DFT results

Si: the Si(001) surface with 2 Cl and 1 O added, structure b742dd by PBEsol -> E_rel (start = 0) -0.11 eV